Relaxed structures from a DFT study of interstitial O at the threading edge (a-type) dislocation in SiC (P63mc)

They can include metastable forms and reference structures, such as a clean host or a free molecule. Learned potentials proposed many of the starting structures, and made any amorphous part.

The defect in the perfect supercell (C240OSi240, charge -1, net moment 1 μB), relaxed in r2SCAN:
481
Lattice="15.3883 -15.992 0 15.3883 15.992 0 0 0 10.0766" pbc="T T T"
Si 13.86 -13.338 0.003
Si 16.923 -13.312 0
Si 12.315 -10.662 0.005
Si 15.393 -10.623 0.032
Si 10.771 -7.998 0.005
Si 13.847 -7.992 0.005
Si 16.933 -7.991 0.004
Si 20.008 -7.997 0.002
Si 6.153 -5.335 0
Si 9.23 -5.333 0.002
Si 12.308 -5.331 0.004
Si 15.388 -5.332 0.004
Si 18.468 -5.331 0.004
Si 21.545 -5.334 0.003
Si 24.62 -5.34 0.003
Si 7.689 -2.668 -0.001
Si 10.768 -2.668 0.002
Si 13.848 -2.668 0.003
Si 16.927 -2.668 0.003
Si 20.005 -2.668 0.004
Si 23.082 -2.671 0.004
Si 26.156 -2.68 0.004
Si 9.229 -0.004 0
Si 12.309 -0.004 0.002
Si 15.387 -0.004 0.003
Si 18.465 -0.004 0.003
Si 21.541 -0.005 0.004
Si 24.614 -0.007 0.006
Si 27.665 -0.03 0.032
Si 30.759 -0.012 0
Si 7.695 2.661 -0.001
Si 10.772 2.66 0.001
Si 13.85 2.66 0.002
Si 16.927 2.66 0.003
Si 20.005 2.66 0.004
Si 23.082 2.659 0.005
Si 26.16 2.655 0.005
Si 6.157 5.327 -0.001
Si 9.234 5.324 0.001
Si 12.311 5.324 0.002
Si 15.389 5.324 0.002
Si 18.467 5.324 0.002
Si 21.545 5.325 0.004
Si 24.623 5.325 0.005
Si 7.695 7.99 0.002
Si 10.772 7.987 0.002
Si 13.85 7.987 0.001
Si 16.928 7.988 0.001
Si 20.006 7.989 0.002
Si 23.083 7.991 0.003
Si 12.31 10.65 0.002
Si 15.388 10.651 -0.001
Si 18.466 10.653 -0.001
C 13.848 -13.331 1.897
C 16.933 -13.323 1.892
C 12.31 -10.662 1.893
C 18.471 -10.658 1.884
C 15.389 -10.637 1.91
C 10.772 -7.998 1.893
C 13.848 -7.991 1.896
C 16.929 -7.99 1.894
C 20.007 -7.996 1.891
C 6.155 -5.337 1.889
C 9.232 -5.334 1.891
C 12.309 -5.331 1.893
C 15.388 -5.33 1.893
C 18.467 -5.33 1.892
C 21.543 -5.334 1.892
C 24.619 -5.34 1.892
C 4.616 -2.672 1.886
C 7.693 -2.67 1.889
C 10.77 -2.668 1.89
C 13.848 -2.667 1.892
C 16.926 -2.667 1.892
C 20.004 -2.668 1.893
C 23.08 -2.671 1.893
C 26.154 -2.677 1.894
C 3.08 -0.007 1.879
C 6.155 -0.005 1.886
C 9.232 -0.004 1.889
C 12.31 -0.004 1.89
C 15.388 -0.004 1.891
C 18.465 -0.004 1.892
C 21.541 -0.005 1.893
C 24.614 -0.008 1.896
C 27.676 -0.021 1.91
C 4.622 2.663 1.882
C 7.697 2.661 1.888
C 10.773 2.66 1.89
C 13.85 2.66 1.891
C 16.927 2.66 1.891
C 20.005 2.66 1.892
C 23.082 2.659 1.894
C 26.157 2.659 1.893
C 6.157 5.328 1.889
C 9.234 5.325 1.89
C 12.311 5.324 1.89
C 15.389 5.324 1.891
C 18.467 5.324 1.891
C 21.545 5.324 1.892
C 24.623 5.325 1.894
C 7.694 7.991 1.891
C 10.771 7.987 1.891
C 13.85 7.987 1.89
C 16.928 7.987 1.89
C 20.007 7.988 1.891
C 23.084 7.991 1.892
C 12.308 10.65 1.89
C 15.388 10.651 1.889
C 18.467 10.651 1.888
C 13.845 13.312 1.884
C 16.927 13.313 1.882
C 15.384 15.977 1.892
Si 15.396 -14.225 2.52
Si 13.856 -11.547 2.519
Si 16.928 -11.542 2.517
Si 9.235 -8.89 2.524
Si 12.313 -8.887 2.526
Si 15.389 -8.876 2.537
Si 18.467 -8.885 2.521
Si 21.543 -8.889 2.521
Si 7.694 -6.224 2.522
Si 10.771 -6.222 2.523
Si 13.848 -6.219 2.525
Si 16.928 -6.219 2.525
Si 20.005 -6.221 2.523
Si 23.081 -6.226 2.523
Si 6.152 -3.558 2.519
Si 9.23 -3.557 2.521
Si 12.308 -3.556 2.523
Si 15.387 -3.556 2.523
Si 18.466 -3.556 2.524
Si 21.543 -3.558 2.524
Si 24.619 -3.563 2.525
Si 1.543 -0.898 2.512
Si 4.612 -0.892 2.519
Si 7.69 -0.892 2.519
Si 10.769 -0.892 2.521
Si 13.848 -0.892 2.522
Si 16.926 -0.892 2.523
Si 20.004 -0.892 2.524
Si 23.08 -0.894 2.526
Si 26.15 -0.902 2.537
Si 29.228 -0.902 2.517
Si 3.083 1.77 2.511
Si 6.154 1.773 2.517
Si 9.232 1.772 2.52
Si 12.31 1.772 2.521
Si 15.388 1.772 2.522
Si 18.466 1.772 2.523
Si 21.544 1.771 2.524
Si 24.622 1.769 2.526
Si 27.697 1.763 2.519
Si 4.615 4.438 2.518
Si 7.693 4.437 2.52
Si 10.771 4.436 2.521
Si 13.85 4.437 2.522
Si 16.928 4.437 2.522
Si 20.007 4.437 2.523
Si 23.085 4.436 2.524
Si 26.165 4.435 2.525
Si 9.232 7.101 2.521
Si 12.31 7.101 2.521
Si 15.389 7.101 2.521
Si 18.467 7.101 2.522
Si 21.546 7.101 2.522
Si 10.77 9.765 2.522
Si 13.849 9.766 2.521
Si 16.927 9.766 2.52
Si 20.005 9.766 2.52
Si 12.308 12.429 2.521
Si 15.387 12.432 2.518
Si 18.465 12.431 2.517
C 15.406 -14.231 4.418
C 13.855 -11.545 4.407
C 16.933 -11.534 4.398
C 9.235 -8.89 4.419
C 12.312 -8.887 4.421
C 15.39 -8.876 4.426
C 18.469 -8.879 4.415
C 21.544 -8.887 4.416
C 7.695 -6.225 4.416
C 10.772 -6.222 4.418
C 13.849 -6.218 4.42
C 16.928 -6.216 4.419
C 20.005 -6.218 4.417
C 23.08 -6.225 4.417
C 6.156 -3.56 4.414
C 9.233 -3.558 4.416
C 12.31 -3.555 4.417
C 15.387 -3.554 4.418
C 18.465 -3.554 4.418
C 21.541 -3.557 4.418
C 24.616 -3.563 4.419
C 1.551 -0.908 4.395
C 4.617 -0.895 4.413
C 7.695 -0.894 4.414
C 10.772 -0.892 4.416
C 13.849 -0.891 4.417
C 16.926 -0.891 4.418
C 20.003 -0.892 4.418
C 23.079 -0.895 4.42
C 26.15 -0.902 4.426
C 29.223 -0.911 4.398
C 3.095 1.767 4.395
C 6.163 1.771 4.41
C 9.237 1.772 4.414
C 12.312 1.772 4.416
C 15.389 1.772 4.417
C 18.466 1.772 4.418
C 21.543 1.771 4.419
C 24.621 1.769 4.421
C 27.694 1.762 4.407
C 4.619 4.44 4.413
C 7.696 4.437 4.415
C 10.773 4.436 4.415
C 13.85 4.436 4.416
C 16.928 4.436 4.417
C 20.006 4.436 4.418
C 23.085 4.436 4.419
C 26.164 4.436 4.421
C 9.232 7.101 4.416
C 12.31 7.1 4.416
C 15.389 7.1 4.416
C 18.468 7.1 4.416
C 21.546 7.1 4.417
C 10.768 9.762 4.416
C 13.848 9.763 4.416
C 16.928 9.763 4.415
C 20.008 9.763 4.415
C 12.304 12.424 4.415
C 15.387 12.427 4.413
C 18.47 12.425 4.41
Si 13.858 -13.336 4.993
Si 16.961 -13.311 5.02
Si 12.318 -10.668 5.045
Si 15.396 -10.662 5.048
Si 18.468 -10.658 5.04
Si 7.697 -8.002 5.041
Si 10.774 -8 5.043
Si 13.851 -7.997 5.048
Si 16.929 -7.995 5.045
Si 20.006 -7.996 5.04
Si 6.156 -5.335 5.039
Si 9.233 -5.334 5.04
Si 12.31 -5.333 5.042
Si 15.388 -5.332 5.043
Si 18.466 -5.332 5.042
Si 21.543 -5.334 5.042
Si 24.619 -5.338 5.042
Si 4.615 -2.669 5.038
Si 7.692 -2.669 5.038
Si 10.77 -2.669 5.04
Si 13.848 -2.668 5.041
Si 16.926 -2.668 5.042
Si 20.004 -2.669 5.042
Si 23.081 -2.671 5.043
Si 26.157 -2.676 5.045
Si 3.071 -0.002 5.047
Si 6.151 -0.005 5.038
Si 9.231 -0.005 5.039
Si 12.309 -0.004 5.04
Si 15.388 -0.004 5.041
Si 18.466 -0.004 5.042
Si 21.543 -0.005 5.043
Si 24.62 -0.008 5.048
Si 27.7 -0.014 5.048
Si 4.622 2.658 5.036
Si 7.696 2.659 5.038
Si 10.773 2.659 5.039
Si 13.85 2.66 5.04
Si 16.928 2.66 5.041
Si 20.006 2.66 5.042
Si 23.085 2.658 5.043
Si 26.167 2.656 5.045
Si 6.155 5.326 5.039
Si 9.232 5.324 5.039
Si 12.311 5.324 5.04
Si 15.389 5.325 5.04
Si 18.468 5.325 5.041
Si 21.547 5.324 5.042
Si 24.626 5.324 5.043
Si 7.693 7.99 5.04
Si 10.77 7.988 5.04
Si 13.849 7.989 5.04
Si 16.928 7.989 5.04
Si 20.008 7.989 5.04
Si 12.307 10.651 5.04
Si 15.388 10.654 5.039
Si 18.469 10.653 5.038
Si 13.844 13.314 5.04
Si 16.931 13.316 5.036
Si 15.387 15.946 5.02
C 13.735 -13.264 6.829
C 17.058 -13.246 6.846
C 15.38 15.829 6.847
C 12.306 -10.651 6.936
C 15.396 -10.656 6.932
C 18.488 -10.633 6.928
C 10.77 -7.994 6.931
C 13.848 -7.994 6.935
C 16.932 -7.989 6.933
C 20.013 -7.986 6.929
C 6.156 -5.337 6.928
C 9.232 -5.333 6.929
C 12.309 -5.331 6.931
C 15.388 -5.33 6.931
C 18.468 -5.329 6.931
C 21.545 -5.33 6.93
C 24.619 -5.34 6.93
C 4.614 -2.671 6.926
C 7.693 -2.67 6.927
C 10.771 -2.668 6.929
C 13.848 -2.668 6.93
C 16.927 -2.667 6.93
C 20.004 -2.667 6.931
C 23.081 -2.671 6.931
C 26.155 -2.68 6.933
C 3.054 0.008 6.929
C 6.153 -0.004 6.926
C 9.233 -0.005 6.927
C 12.31 -0.005 6.929
C 15.388 -0.004 6.93
C 18.465 -0.004 6.93
C 21.541 -0.005 6.932
C 24.617 -0.007 6.935
C 27.696 -0.016 6.932
C 4.656 2.665 6.923
C 7.709 2.66 6.926
C 10.777 2.659 6.928
C 13.851 2.659 6.929
C 16.928 2.659 6.93
C 20.004 2.659 6.931
C 23.077 2.659 6.932
C 26.146 2.657 6.936
C 6.164 5.33 6.928
C 9.236 5.324 6.928
C 12.312 5.323 6.929
C 15.39 5.322 6.929
C 18.467 5.323 6.93
C 21.545 5.323 6.931
C 24.621 5.327 6.932
C 7.696 7.992 6.929
C 10.77 7.984 6.929
C 13.849 7.984 6.928
C 16.929 7.984 6.928
C 20.008 7.985 6.928
C 23.083 7.991 6.93
C 12.303 10.64 6.928
C 15.389 10.644 6.928
C 18.473 10.641 6.926
C 13.832 13.284 6.928
C 16.943 13.283 6.923
Si 18.518 -12.416 7.536
Si 3.066 -1.767 7.55
Si 1.423 0.95 7.531
Si 4.596 0.885 7.55
Si 15.392 14.15 7.536
Si 15.444 -12.471 7.586
Si 12.278 -12.423 7.579
Si 10.771 -9.77 7.564
Si 13.862 -9.778 7.565
Si 16.931 -9.773 7.561
Si 20.015 -9.762 7.558
Si 9.232 -7.109 7.561
Si 12.312 -7.109 7.563
Si 15.39 -7.109 7.562
Si 18.47 -7.106 7.562
Si 21.548 -7.106 7.56
Si 26.159 -4.454 7.562
Si 4.614 -4.446 7.557
Si 7.692 -4.445 7.559
Si 10.77 -4.445 7.561
Si 13.849 -4.445 7.562
Si 16.927 -4.444 7.562
Si 20.006 -4.444 7.562
Si 23.084 -4.446 7.562
Si 6.149 -1.779 7.555
Si 9.23 -1.781 7.558
Si 12.309 -1.781 7.56
Si 15.387 -1.781 7.561
Si 18.466 -1.781 7.562
Si 21.544 -1.781 7.562
Si 24.622 -1.784 7.563
Si 27.698 -1.788 7.561
Si 29.291 0.849 7.587
Si 7.69 0.884 7.556
Si 10.77 0.883 7.559
Si 13.849 0.883 7.56
Si 16.927 0.883 7.561
Si 20.005 0.883 7.562
Si 23.083 0.881 7.564
Si 26.168 0.874 7.566
Si 6.172 3.549 7.556
Si 9.239 3.547 7.558
Si 12.313 3.547 7.56
Si 15.389 3.547 7.56
Si 18.466 3.547 7.561
Si 21.543 3.547 7.562
Si 24.615 3.547 7.564
Si 7.697 6.215 7.559
Si 10.772 6.21 7.56
Si 13.85 6.211 7.56
Si 16.929 6.211 7.56
Si 20.007 6.211 7.561
Si 23.084 6.214 7.562
Si 9.233 8.877 7.56
Si 12.308 8.871 7.56
Si 15.389 8.873 7.559
Si 18.47 8.872 7.559
Si 21.544 8.879 7.56
Si 13.842 11.526 7.558
Si 16.936 11.528 7.556
O 15.254 -14.143 7.955
C 18.479 -12.431 9.443
C 3.074 -1.785 9.447
C 4.616 0.887 9.447
C 15.385 14.192 9.443
C 12.306 -12.44 9.463
C 15.395 -12.356 9.51
C 10.77 -9.774 9.458
C 13.846 -9.759 9.462
C 16.936 -9.756 9.458
C 20.013 -9.768 9.453
C 9.232 -7.11 9.456
C 12.307 -7.104 9.458
C 15.389 -7.104 9.458
C 18.472 -7.102 9.457
C 21.548 -7.108 9.455
C 26.156 -4.458 9.456
C 4.615 -4.449 9.452
C 7.692 -4.446 9.454
C 10.769 -4.443 9.455
C 13.848 -4.443 9.456
C 16.927 -4.443 9.457
C 20.007 -4.443 9.456
C 23.083 -4.448 9.456
C 6.153 -1.781 9.451
C 9.231 -1.78 9.453
C 12.309 -1.78 9.455
C 15.387 -1.78 9.456
C 18.465 -1.78 9.456
C 21.542 -1.781 9.457
C 24.617 -1.786 9.458
C 27.686 -1.801 9.458
C 29.166 0.834 9.51
C 1.538 0.884 9.466
C 7.694 0.884 9.452
C 10.771 0.883 9.454
C 13.849 0.883 9.455
C 16.926 0.883 9.456
C 20.002 0.883 9.457
C 23.075 0.883 9.459
C 26.144 0.878 9.462
C 9.237 3.548 9.453
C 12.312 3.547 9.454
C 15.389 3.547 9.455
C 18.466 3.547 9.456
C 21.542 3.548 9.457
C 24.618 3.549 9.458
C 6.163 3.552 9.451
C 7.698 6.215 9.454
C 10.774 6.211 9.454
C 13.851 6.21 9.454
C 16.928 6.21 9.455
C 20.006 6.211 9.455
C 23.082 6.214 9.457
C 9.234 8.876 9.455
C 12.31 8.872 9.454
C 15.389 8.872 9.454
C 18.468 8.873 9.454
C 21.544 8.878 9.455
C 13.847 11.531 9.453
C 16.928 11.534 9.451
Si 18.47 -10.661 10.072
Si 4.61 -2.668 10.072
Si 3.073 -0.003 10.067
Si 6.149 -0.002 10.072
Si 4.616 2.665 10.069
Si 13.848 13.314 10.072
Si 16.923 13.318 10.069

The defect in the perfect supercell (C240OSi240), relaxed in r2SCAN:
481
Lattice="15.3883 -15.992 0 15.3883 15.992 0 0 0 10.0766" pbc="T T T"
Si 24.617 -5.354 0.009
Si 6.159 -5.336 0.003
Si 21.546 -5.337 0.003
Si 4.619 -2.675 0.007
Si 7.693 -2.666 0.003
Si 10.772 -2.663 -0.001
Si 16.933 -2.663 -0.001
Si 20.011 -2.666 0.003
Si 23.086 -2.675 0.008
Si 26.15 -2.706 0.019
Si 3.072 -0.012 0.009
Si 6.15 -0.005 0.004
Si 9.23 -0.003 0.002
Si 12.312 -0.002 0.001
Si 15.393 -0.002 0.001
Si 18.474 -0.003 0.002
Si 21.554 -0.005 0.005
Si 24.632 -0.012 0.01
Si 4.608 2.66 0.002
Si 7.689 2.659 0.002
Si 10.771 2.658 0.003
Si 13.852 2.658 0.003
Si 16.934 2.658 0.003
Si 20.016 2.659 0.003
Si 23.096 2.66 0.002
Si 6.151 5.323 0.001
Si 9.23 5.319 0.004
Si 12.312 5.318 0.005
Si 15.393 5.318 0.005
Si 18.475 5.319 0.004
Si 21.554 5.323 0.001
Si 7.692 7.983 0.004
Si 10.771 7.977 0.007
Si 13.853 7.976 0.008
Si 16.935 7.978 0.007
Si 20.013 7.983 0.004
Si 12.31 10.633 0.013
Si 15.395 10.633 0.013
Si 18.476 10.638 0.009
Si 13.852 13.284 0.019
Si 16.943 13.286 0.019
Si 27.678 -0.081 0.075
Si 15.415 15.911 0.075
C 13.852 -13.343 1.849
C 16.919 -13.332 1.883
C 12.311 -10.652 1.866
C 15.394 -10.652 1.866
C 18.463 -10.663 1.884
C 7.7 -7.998 1.888
C 10.773 -7.987 1.879
C 13.852 -7.984 1.872
C 16.932 -7.987 1.879
C 20.005 -7.999 1.888
C 6.159 -5.336 1.892
C 9.234 -5.327 1.886
C 12.312 -5.322 1.882
C 15.393 -5.322 1.882
C 18.471 -5.327 1.887
C 21.546 -5.337 1.892
C 24.619 -5.348 1.897
C 4.619 -2.674 1.896
C 7.694 -2.666 1.891
C 10.772 -2.662 1.887
C 13.852 -2.661 1.886
C 16.933 -2.662 1.887
C 20.011 -2.666 1.891
C 23.086 -2.674 1.897
C 26.157 -2.689 1.908
C 3.076 -0.012 1.899
C 6.152 -0.005 1.893
C 9.231 -0.002 1.89
C 12.312 -0.001 1.889
C 15.393 -0.001 1.889
C 18.474 -0.002 1.891
C 21.552 -0.005 1.893
C 24.628 -0.012 1.899
C 27.685 -0.038 1.942
C 4.61 2.659 1.89
C 7.689 2.66 1.891
C 10.771 2.66 1.891
C 13.852 2.66 1.891
C 16.934 2.66 1.891
C 20.015 2.66 1.891
C 23.095 2.659 1.891
C 26.174 2.659 1.883
C 6.151 5.324 1.89
C 9.231 5.321 1.892
C 12.312 5.32 1.893
C 15.393 5.32 1.893
C 18.474 5.321 1.892
C 21.553 5.324 1.89
C 24.63 5.329 1.884
C 7.692 7.985 1.892
C 10.771 7.981 1.895
C 13.853 7.98 1.897
C 16.934 7.981 1.895
C 20.013 7.985 1.892
C 12.311 10.641 1.901
C 15.394 10.641 1.901
C 18.474 10.644 1.897
C 13.852 13.301 1.907
C 16.936 13.303 1.908
C 15.408 15.954 1.942
Si 15.385 -14.232 2.514
Si 16.922 -11.552 2.509
Si 13.852 -11.545 2.472
Si 9.241 -8.884 2.514
Si 12.314 -8.872 2.501
Si 15.39 -8.872 2.501
Si 18.464 -8.884 2.514
Si 21.54 -8.892 2.521
Si 7.699 -6.221 2.52
Si 10.774 -6.211 2.513
Si 13.852 -6.208 2.51
Si 16.931 -6.211 2.513
Si 20.005 -6.221 2.52
Si 23.08 -6.232 2.525
Si 6.159 -3.559 2.524
Si 9.234 -3.551 2.519
Si 18.471 -3.551 2.52
Si 21.546 -3.56 2.524
Si 24.618 -3.573 2.531
Si 12.313 -3.547 2.516
Si 15.392 -3.547 2.516
Si 4.617 -0.896 2.528
Si 7.693 -0.89 2.523
Si 10.772 -0.887 2.52
Si 13.852 -0.886 2.519
Si 16.933 -0.887 2.52
Si 20.012 -0.89 2.523
Si 23.088 -0.896 2.528
Si 29.241 -0.918 2.547
Si 3.07 1.77 2.52
Si 6.15 1.772 2.522
Si 9.23 1.774 2.522
Si 12.312 1.774 2.522
Si 15.393 1.774 2.522
Si 18.475 1.774 2.522
Si 21.555 1.772 2.522
Si 24.634 1.77 2.521
Si 27.708 1.76 2.514
Si 4.611 4.437 2.519
Si 7.69 4.435 2.522
Si 10.771 4.435 2.523
Si 13.853 4.435 2.524
Si 16.934 4.435 2.523
Si 20.015 4.435 2.522
Si 23.094 4.437 2.519
Si 26.171 4.44 2.509
Si 9.231 7.096 2.525
Si 12.312 7.095 2.526
Si 15.393 7.095 2.526
Si 18.474 7.096 2.524
Si 21.553 7.1 2.521
Si 10.77 9.756 2.529
Si 13.853 9.755 2.531
Si 16.935 9.756 2.529
Si 20.014 9.761 2.525
Si 12.31 12.416 2.536
Si 15.395 12.416 2.535
Si 18.475 12.419 2.531
Si 1.554 -0.914 2.553
Si 26.151 -0.914 2.553
C 15.381 -14.23 4.422
C 13.852 -11.501 4.362
C 16.922 -11.547 4.407
C 9.24 -8.882 4.41
C 12.311 -8.853 4.391
C 15.393 -8.853 4.391
C 18.465 -8.882 4.41
C 21.541 -8.891 4.415
C 7.699 -6.22 4.414
C 10.772 -6.203 4.407
C 13.852 -6.199 4.403
C 16.933 -6.203 4.407
C 20.006 -6.22 4.414
C 23.08 -6.231 4.419
C 6.158 -3.558 4.419
C 21.547 -3.558 4.419
C 24.618 -3.572 4.424
C 9.233 -3.547 4.413
C 12.312 -3.542 4.41
C 15.393 -3.542 4.41
C 18.472 -3.547 4.414
C 1.544 -0.91 4.441
C 4.613 -0.895 4.423
C 7.691 -0.888 4.417
C 10.771 -0.884 4.415
C 13.852 -0.883 4.414
C 16.934 -0.884 4.415
C 20.014 -0.888 4.418
C 23.091 -0.895 4.424
C 26.16 -0.91 4.441
C 29.241 -0.921 4.436
C 3.068 1.77 4.417
C 6.149 1.773 4.417
C 9.23 1.775 4.417
C 12.312 1.776 4.416
C 15.393 1.776 4.416
C 18.475 1.775 4.417
C 21.556 1.773 4.417
C 24.636 1.77 4.417
C 27.712 1.762 4.422
C 4.611 4.438 4.413
C 7.69 4.436 4.416
C 10.771 4.436 4.418
C 13.853 4.436 4.418
C 16.934 4.436 4.418
C 20.015 4.436 4.417
C 23.094 4.438 4.414
C 26.172 4.444 4.407
C 9.231 7.097 4.419
C 12.312 7.096 4.421
C 15.393 7.096 4.421
C 18.474 7.097 4.419
C 21.553 7.101 4.415
C 10.771 9.757 4.423
C 13.853 9.756 4.425
C 16.934 9.757 4.423
C 20.013 9.761 4.419
C 12.311 12.416 4.431
C 15.394 12.416 4.431
C 18.475 12.42 4.423
Si 13.852 -13.273 4.96
Si 16.917 -13.329 5.036
Si 18.462 -10.66 5.034
Si 12.309 -10.622 5.011
Si 15.396 -10.622 5.01
Si 7.7 -7.997 5.037
Si 10.771 -7.976 5.029
Si 13.852 -7.971 5.022
Si 16.933 -7.976 5.029
Si 20.005 -7.997 5.037
Si 6.16 -5.335 5.041
Si 9.233 -5.322 5.036
Si 12.312 -5.316 5.032
Si 15.393 -5.316 5.032
Si 18.472 -5.322 5.036
Si 21.545 -5.336 5.042
Si 24.619 -5.348 5.046
Si 4.619 -2.673 5.046
Si 7.694 -2.664 5.041
Si 10.772 -2.659 5.037
Si 13.852 -2.658 5.036
Si 16.933 -2.659 5.037
Si 20.011 -2.664 5.041
Si 23.086 -2.673 5.046
Si 6.151 -0.003 5.043
Si 9.231 0 5.04
Si 12.312 0.001 5.039
Si 15.393 0.001 5.039
Si 18.474 0 5.04
Si 21.554 -0.003 5.043
Si 4.608 2.661 5.039
Si 7.689 2.661 5.04
Si 10.771 2.661 5.041
Si 13.853 2.661 5.041
Si 16.934 2.661 5.041
Si 20.016 2.661 5.041
Si 23.097 2.661 5.039
Si 26.176 2.663 5.036
Si 6.151 5.324 5.039
Si 9.23 5.321 5.042
Si 12.312 5.321 5.043
Si 15.393 5.321 5.043
Si 18.475 5.322 5.042
Si 21.554 5.324 5.039
Si 24.631 5.332 5.034
Si 7.691 7.985 5.042
Si 10.771 7.981 5.045
Si 13.852 7.98 5.046
Si 16.934 7.981 5.045
Si 20.014 7.985 5.042
Si 18.475 10.644 5.046
Si 26.156 -2.691 5.052
Si 3.074 -0.007 5.053
Si 24.631 -0.007 5.053
Si 27.711 -0.028 5.053
Si 12.311 10.639 5.05
Si 15.394 10.639 5.05
Si 13.852 13.295 5.058
Si 16.937 13.301 5.052
Si 15.382 15.965 5.053
C 13.853 -12.892 6.773
C 16.9 -13.325 6.925
C 18.466 -10.655 6.923
C 12.274 -10.532 6.896
C 15.431 -10.532 6.896
C 7.697 -7.995 6.926
C 20.008 -7.995 6.926
C 10.757 -7.948 6.917
C 13.852 -7.95 6.912
C 16.948 -7.948 6.917
C 24.615 -5.357 6.934
C 6.158 -5.335 6.93
C 9.228 -5.313 6.924
C 12.31 -5.309 6.92
C 15.394 -5.309 6.92
C 18.477 -5.313 6.925
C 21.547 -5.335 6.93
C 4.618 -2.673 6.934
C 7.691 -2.661 6.929
C 10.771 -2.657 6.926
C 13.852 -2.655 6.924
C 16.934 -2.657 6.926
C 20.014 -2.661 6.929
C 23.087 -2.673 6.934
C 26.14 -2.72 6.938
C 27.682 -0.11 6.944
C 3.062 -0.004 6.942
C 6.147 -0.002 6.932
C 9.229 0 6.929
C 12.311 0.002 6.928
C 15.394 0.002 6.928
C 18.476 0 6.929
C 21.558 -0.002 6.932
C 24.642 -0.004 6.942
C 4.606 2.661 6.928
C 7.688 2.66 6.929
C 10.77 2.66 6.93
C 13.853 2.66 6.93
C 16.935 2.66 6.93
C 20.017 2.66 6.93
C 23.099 2.661 6.928
C 26.193 2.667 6.925
C 6.153 5.323 6.927
C 9.231 5.32 6.93
C 12.312 5.319 6.932
C 15.393 5.319 6.932
C 18.474 5.32 6.93
C 21.552 5.324 6.927
C 24.627 5.337 6.923
C 7.692 7.982 6.93
C 10.77 7.977 6.934
C 13.852 7.976 6.935
C 16.935 7.978 6.934
C 20.013 7.982 6.93
C 12.309 10.631 6.939
C 15.396 10.631 6.939
C 18.479 10.635 6.934
C 13.852 13.275 6.95
C 16.953 13.272 6.938
C 15.411 15.883 6.944
Si 12.263 -12.273 7.515
Si 15.442 -12.273 7.515
Si 10.749 -9.71 7.546
Si 13.852 -9.714 7.539
Si 16.956 -9.71 7.546
Si 12.308 -7.08 7.548
Si 15.397 -7.08 7.548
Si 18.456 -12.439 7.556
Si 20.007 -9.774 7.556
Si 9.225 -7.084 7.554
Si 18.48 -7.084 7.554
Si 21.546 -7.113 7.56
Si 4.62 -4.452 7.564
Si 23.085 -4.453 7.564
Si 26.15 -4.485 7.571
Si 7.691 -4.436 7.559
Si 10.77 -4.43 7.555
Si 13.852 -4.429 7.553
Si 16.935 -4.43 7.555
Si 20.014 -4.436 7.559
Si 27.668 -1.872 7.577
Si 3.079 -1.79 7.569
Si 6.153 -1.778 7.563
Si 9.231 -1.774 7.559
Si 12.312 -1.773 7.557
Si 15.393 -1.773 7.557
Si 18.474 -1.774 7.559
Si 21.552 -1.778 7.563
Si 24.625 -1.79 7.57
Si 1.509 0.876 7.58
Si 4.605 0.884 7.564
Si 7.688 0.885 7.561
Si 10.77 0.885 7.56
Si 13.853 0.886 7.56
Si 16.935 0.885 7.56
Si 20.017 0.885 7.561
Si 23.099 0.884 7.565
Si 26.196 0.876 7.581
Si 6.148 3.548 7.56
Si 9.229 3.545 7.561
Si 12.311 3.544 7.561
Si 15.394 3.544 7.562
Si 18.476 3.545 7.561
Si 21.557 3.548 7.56
Si 24.637 3.553 7.556
Si 7.692 6.207 7.561
Si 10.771 6.203 7.563
Si 13.853 6.202 7.564
Si 16.934 6.203 7.563
Si 20.014 6.208 7.561
Si 23.087 6.218 7.556
Si 9.229 8.863 7.564
Si 12.311 8.858 7.567
Si 15.394 8.858 7.567
Si 18.476 8.863 7.564
Si 21.547 8.879 7.56
Si 13.852 11.505 7.574
Si 16.943 11.508 7.571
Si 15.425 14.12 7.577
O 13.853 -13.947 7.701
Si 29.24 0.459 7.74
C 12.318 -12.426 9.412
C 15.387 -12.425 9.412
C 10.772 -9.76 9.441
C 13.852 -9.757 9.434
C 16.933 -9.76 9.441
C 9.232 -7.1 9.449
C 12.311 -7.096 9.443
C 15.394 -7.096 9.443
C 18.473 -7.1 9.449
C 10.771 -4.437 9.45
C 13.852 -4.436 9.448
C 16.933 -4.437 9.45
C 18.459 -12.444 9.45
C 20.005 -9.776 9.451
C 21.546 -7.114 9.454
C 4.619 -4.452 9.459
C 23.086 -4.453 9.459
C 26.156 -4.477 9.466
C 7.693 -4.441 9.454
C 20.012 -4.441 9.454
C 3.077 -1.792 9.464
C 6.153 -1.781 9.457
C 9.231 -1.777 9.454
C 12.312 -1.776 9.452
C 15.393 -1.776 9.452
C 18.474 -1.777 9.454
C 21.552 -1.781 9.457
C 24.628 -1.792 9.464
C 27.687 -1.84 9.474
C 1.519 0.868 9.473
C 4.609 0.881 9.459
C 7.689 0.883 9.456
C 10.771 0.884 9.454
C 13.852 0.884 9.454
C 16.934 0.884 9.454
C 20.016 0.883 9.456
C 23.096 0.881 9.459
C 26.185 0.868 9.473
C 6.149 3.546 9.454
C 9.23 3.544 9.456
C 12.312 3.543 9.456
C 15.393 3.543 9.456
C 18.475 3.544 9.456
C 21.556 3.546 9.454
C 24.634 3.549 9.45
C 7.692 6.207 9.455
C 10.771 6.203 9.458
C 13.853 6.202 9.459
C 16.934 6.203 9.458
C 20.013 6.207 9.455
C 23.089 6.216 9.451
C 9.231 8.864 9.459
C 12.312 8.86 9.462
C 15.393 8.86 9.462
C 18.474 8.865 9.459
C 21.547 8.879 9.454
C 13.852 11.512 9.468
C 16.938 11.515 9.465
C 15.406 14.152 9.474
C 29.241 0.693 9.602
Si 13.852 -13.395 9.981
Si 16.912 -13.33 10.065
Si 12.316 -10.654 10.058
Si 15.388 -10.654 10.058
Si 18.462 -10.662 10.071
Si 7.699 -7.998 10.075
Si 10.773 -7.986 10.069
Si 13.852 -7.983 10.062
Si 16.932 -7.986 10.069
Si 20.005 -7.998 10.075
Si 9.233 -5.326 10.075
Si 12.312 -5.322 10.07
Si 15.393 -5.323 10.07
Si 18.472 -5.326 10.075
Si 13.852 -2.662 10.074
Si 26.181 2.662 10.066
Si 24.631 5.331 10.071
